Compound & Method & Remark & Result \\
\hline
P63/mmc Mg(0001) on I41md NbP(103) & r2SCAN+rVV10 & - & work of separation 1.72 J/m2; minimum atom–atom distance between film and substrate 2.45 angstrom; Φ(Mg) − Φ(NbP) -1.15 eV \\
film of Fm-3m Au (100) on P-4m2 HgCdTe2 (001) [zincblende (100)] & r2SCAN+rVV10 & this method failed a lab check: work of separation & work of separation 0.835 J/m2 \\
film of P63/mmc Mg (10-11) on P-4m2 AlInAs2 (100) [zincblende (110)] & r2SCAN+rVV10 & this method failed a lab check: work of separation & work of separation 1.20 J/m2 \\
film of Ia-3 La2O3 (110) on Pm-3m SrZrO3 (110) & r2SCAN+rVV10 & - & work of separation 1.64 J/m2; minimum atom–atom distance between film and substrate 2.08 angstrom; interface dipole barrier -1.52 eV \\
film of P-4m2 AlInP2 (100) [zincblende (110)] on I4/mmm Bi2O2Se (103) & r2SCAN+rVV10 & - & work of separation 1.31 J/m2; minimum atom–atom distance between film and substrate 1.73 angstrom; interface dipole barrier 0.601 eV \\
film of F-43m ZnTe (110) on Pnma LaYO3 (100), coincidence cell 2 & r2SCAN+rVV10 & - & work of separation 1.16 J/m2; minimum atom–atom distance between film and substrate 1.92 angstrom; interface dipole barrier 1.16 eV \\
film of Pbcn MgNb2O6 (100) on Pnna SnWO4 (010) & r2SCAN+rVV10 & - & work of separation 1.61 J/m2; minimum atom–atom distance between film and substrate 2.01 angstrom; interface dipole barrier -1.32 eV \\
film of P21/m Ir4Si5 (001) on R32 Ni3Se2 (10-11) & r2SCAN+rVV10 & - & work of separation 2.00 J/m2; minimum atom–atom distance between film and substrate 2.22 angstrom; Φ(Ir4Si5) − Φ(Ni3Se2) -0.275 eV \\
film of Fm-3m Al (111) on P-3m1 SrMg2Bi2 (0001) & r2SCAN+rVV10 & this method failed a lab check: work of separation & work of separation 0.863 J/m2 \\
P63/mmc Er(10-10) on I4/mmm Ba2ZrS4(001) & r2SCAN+rVV10 & this method failed a lab check: work of separation & work of separation 1.36 J/m2 \\
film of Pnma Bi2S3 (100) on I-42d CuInSe2 (110) & r2SCAN+rVV10 & - & work of separation 0.371 J/m2; minimum atom–atom distance between film and substrate 2.29 angstrom; interface dipole barrier -0.677 eV \\
Pnma Pt3Ge2(001) on Cmcm LaRh(010) & r2SCAN+rVV10 & - & work of separation 2.42 J/m2; minimum atom–atom distance between film and substrate 2.37 angstrom; Φ(Pt3Ge2) − Φ(LaRh) 2.20 eV \\